Computed values

HISS predicts that V_O in amorphous In-Ga-Zn-O (In:Ga:Zn = 1:1:2 at. ratio) (162-atom model no. 2, EF = E_CBM, chemical potential from ½O2) (remark: a learned potential made the glass; not checked against measurements; the highest saddle's energy is only estimated) has a ΔEf(min) + ΔEm(long-range) for charge state +2 of 4.74 eV.